{"formula": "WMoSi4", "sg": "Cmmm", "xc": "vdW-DF3-opt1", "enthalpy of formation [eV/atom]": -0.41}
{"formula": "Li2Al2S3Se", "sg": "C2", "xc": "r2SCAN+D3(BJ)-ATM", "me* [m₀]": 0.42}
{"formula": "CdCu2SiS4", "sg": "Pc", "case": "on the lattice of Cu2ZnSiS4", "xc": "HSE06", "wavenumber of the lowest-lying optical phonon at the Brillouin zone centre (negative if imaginary) [cm-1]": 51.03}
{"formula": "RaS (radium sulphide)", "sg": "Fm-3m", "xc": "PET-MAD-S 1.6+D3(BJ) (machine-learned potential)", "mean atomic volume [Å³/atom]": 35.5}
{"formula": "Zn3Hg2MgS6", "sg": "P3m1", "xc": "HSE06", "me* [m₀]": 0.17}
{"formula": "Ca3S2Te", "sg": "P-3m1", "xc": "SOGGA11-X", "theoretical electronic band gap [eV]": 3.79}
{"formula": "P2S3 (diphosphorus trisulfide)", "sg": "P2_1/c", "xc": "HISS", "theoretical minimum direct band gap [eV]": 3.606}
{"formula": "GaIn2SbTe6", "sg": "Pm", "xc": "r2SCAN+rVV10", "remark": "without LO-TO splitting", "top zone-centre optical mode [cm-1]": 182}
{"formula": "BiLi4RbCsSb", "sg": "Pmm2", "xc": "AM05", "mean atomic volume [Å³/atom]": 31.5}
{"formula": "wurtzite BP", "sg": "P63mc", "lab value": "BP (zinc blende, F-43m): band gap 2.0 eV", "xc": "DD-PBE0", "theoretical electronic band gap [eV]": 1.65}
{"formula": "InGa2AlAs4", "sg": "P-42m", "xc": "HSE06", "theoretical minimum direct band gap [eV]": 1.292}
{"formula": "Ga3In2P3As2", "sg": "R3m", "case": "+1.5% biaxial strain in the (11-20) plane", "xc": "r²SCAN", "remark": "without LO-TO splitting", "top zone-centre optical mode [cm-1]": 356}
{"formula": "Pb4CGe3", "sg": "P-4m2", "case": "+1.5% biaxial strain in the (001) plane", "xc": "r²SCAN", "strain along the (001) plane normal [%]": -1.680}
{"formula": "AgMg2Ga", "sg": "R3m", "xc": "r²SCAN", "wavenumber of the lowest-lying optical phonon at the Brillouin zone centre (negative if imaginary) [cm-1]": 64.23}
{"formula": "AuAgBaSiSe4", "sg": "C2", "xc": "HSE06", "D_calc [g/cm^3]": 5.939, "mean distance to the closest neighbouring atom [Å]": 2.479, "lattice parameter a [Å]": 10.05, "b-axis length [Å]": 8.390, "cell parameter along the c axis [Å]": 6.809, "lattice angle β of the conventional cell [deg]": 130.1}
{"formula": "TaAgS3", "sg": "Cmcm", "xc": "BLYP", "density of states N(E) averaged over approximately EF ± 0.2 eV [states/eV per atom]": 0.030}